Computed values

La2SbSe (space group R-3m) by r2SCAN+rVV10 (remark: metallic, and in good metals electrons carry most of the heat) -> Wiedemann–Franz estimate of the electron thermal conductivity in r2SCAN at 300 K 26 W/(m·K), B/G ratio 1.81, longitudinal sound velocity vL 4.23 km/s, shear sound velocity 2.39 km/s, mean sound velocity vm 2.66 km/s, characteristic Debye temperature Θ 251 K, minimum phonon thermal conductivity 0.50 W/(m·K)
InRhHf4 (space group P4/mmm) by r²SCAN (remark: metallic, and in good metals electrons carry most of the heat) -> κe (Wiedemann–Franz, 300 K) 22 W/(m·K), B/G ratio 2.34, longitudinal sound velocity vL 3.96 km/s, shear sound velocity 2.07 km/s, mean sound velocity vm 2.32 km/s, characteristic Debye temperature Θ 252 K, minimum phonon thermal conductivity 0.60 W/(m·K)
W2C (space group Pbcn) by r²SCAN (remark: metallic, and in good metals electrons carry most of the heat) -> κe (Wiedemann–Franz, 300 K) 22 W/(m·K), B/G ratio 2.00, longitudinal sound velocity vL 5.90 km/s, shear sound velocity 3.23 km/s, mean sound velocity vm 3.60 km/s, characteristic Debye temperature Θ 463 K, minimum phonon thermal conductivity 1.3 W/(m·K); vs measured: W2C (phase not stated): Debye temperature 330 K
La4As3S (space group Cmmm) by r2SCAN+rVV10 (remark: metallic, and in good metals electrons carry most of the heat) -> electronic contribution to the thermal conductivity (WF law, PBEsol, 300 K) 30 W/(m·K), B/G ratio 1.67, longitudinal sound velocity vL 4.78 km/s, shear sound velocity 2.76 km/s, mean sound velocity vm 3.06 km/s, characteristic Debye temperature Θ 299 K, minimum phonon thermal conductivity 0.62 W/(m·K)
ZrNi2Sb (space group P63/mmc) by r²SCAN (remark: metallic, and in good metals electrons carry most of the heat) -> κe (Wiedemann–Franz, 300 K) 13 W/(m·K), B/G ratio 2.33, longitudinal sound velocity vL 5.36 km/s, shear sound velocity 2.80 km/s, mean sound velocity vm 3.13 km/s, characteristic Debye temperature Θ 371 K, minimum phonon thermal conductivity 0.97 W/(m·K)
Pt3CaP (space group P4mm) by r²SCAN (remark: metallic, and in good metals electrons carry most of the heat) -> κe (Wiedemann–Franz, 300 K) 27 W/(m·K), B/G ratio 2.63, longitudinal sound velocity vL 4.35 km/s, shear sound velocity 2.19 km/s, mean sound velocity vm 2.45 km/s, characteristic Debye temperature Θ 281 K, minimum phonon thermal conductivity 0.72 W/(m·K)
Al3Pd2Sm (space group P6/mmm) by r²SCAN (remark: metallic, and in good metals electrons carry most of the heat) -> κe (Wiedemann–Franz, 300 K) 49 W/(m·K), B/G ratio 1.83, longitudinal sound velocity vL 5.50 km/s, shear sound velocity 3.09 km/s, mean sound velocity vm 3.44 km/s, characteristic Debye temperature Θ 392 K, minimum phonon thermal conductivity 0.95 W/(m·K)
V6SiAs (space group Pm-3) by r²SCAN (remark: metallic, and in good metals electrons carry most of the heat) -> κe (Wiedemann–Franz, 300 K) 7.2 W/(m·K), B/G ratio 2.14, longitudinal sound velocity vL 7.15 km/s, shear sound velocity 3.84 km/s, mean sound velocity vm 4.29 km/s, characteristic Debye temperature Θ 544 K, minimum phonon thermal conductivity 1.5 W/(m·K)
anti-CdI2-type dititanium oxide by r²SCAN (remark: metallic, and in good metals electrons carry most of the heat) -> κe (Wiedemann–Franz, 300 K) 38 W/(m·K), B/G ratio 1.64, longitudinal sound velocity vL 8.38 km/s, shear sound velocity 4.86 km/s, mean sound velocity vm 5.39 km/s, characteristic Debye temperature Θ 699 K, minimum phonon thermal conductivity 1.9 W/(m·K)
HgPt5P (space group P4/mmm) by r²SCAN (remark: metallic, and in good metals electrons carry most of the heat) -> Wiedemann-Franz electronic thermal conductivity κel at 300 K in PBEsol with spin-orbit coupling 34 W/(m·K), B/G ratio 3.82, longitudinal sound velocity vL 4.04 km/s, shear sound velocity 1.78 km/s, mean sound velocity vm 2.01 km/s, characteristic Debye temperature Θ 238 K, minimum phonon thermal conductivity 0.67 W/(m·K)
ThSbTe (space group P4/nmm) by r2SCAN+rVV10 (remark: metallic, and in good metals electrons carry most of the heat) -> Wiedemann–Franz estimate of the electron thermal conductivity in r2SCAN at 300 K 25 W/(m·K), B/G ratio 2.12, longitudinal sound velocity vL 3.72 km/s, shear sound velocity 2.01 km/s, mean sound velocity vm 2.24 km/s, characteristic Debye temperature Θ 215 K, minimum phonon thermal conductivity 0.45 W/(m·K)
TaZr5N6 (space group C2/m) by r²SCAN (remark: metallic, and in good metals electrons carry most of the heat) -> κe (Wiedemann–Franz, 300 K) 27 W/(m·K), B/G ratio 1.83, longitudinal sound velocity vL 7.51 km/s, shear sound velocity 4.22 km/s, mean sound velocity vm 4.70 km/s, characteristic Debye temperature Θ 615 K, minimum phonon thermal conductivity 1.7 W/(m·K)
Ir3Nb (space group P63/mmc) by r²SCAN (remark: metallic, and in good metals electrons carry most of the heat) -> κe (Wiedemann–Franz, 300 K) 84 W/(m·K), B/G ratio 1.69, longitudinal sound velocity vL 5.68 km/s, shear sound velocity 3.27 km/s, mean sound velocity vm 3.63 km/s, characteristic Debye temperature Θ 440 K, minimum phonon thermal conductivity 1.1 W/(m·K)
Ga3PtMg3Ge2 (space group P-62m) by r²SCAN (remark: metallic, and in good metals electrons carry most of the heat) -> κe (Wiedemann–Franz, 300 K) 50 W/(m·K), B/G ratio 2.10, longitudinal sound velocity vL 4.58 km/s, shear sound velocity 2.47 km/s, mean sound velocity vm 2.76 km/s, characteristic Debye temperature Θ 316 K, minimum phonon thermal conductivity 0.78 W/(m·K)
IrYSi3 (space group I4mm) by r²SCAN (remark: metallic, and in good metals electrons carry most of the heat) -> κe (Wiedemann–Franz, 300 K) 29 W/(m·K), B/G ratio 2.12, longitudinal sound velocity vL 5.64 km/s, shear sound velocity 3.03 km/s, mean sound velocity vm 3.39 km/s, characteristic Debye temperature Θ 392 K, minimum phonon thermal conductivity 0.98 W/(m·K)
Ta4CoAs (space group I422) by r²SCAN (remark: metallic, and in good metals electrons carry most of the heat) -> κe (Wiedemann–Franz, 300 K) 8.3 W/(m·K), B/G ratio 1.76, longitudinal sound velocity vL 5.17 km/s, shear sound velocity 2.94 km/s, mean sound velocity vm 3.27 km/s, characteristic Debye temperature Θ 386 K, minimum phonon thermal conductivity 0.97 W/(m·K)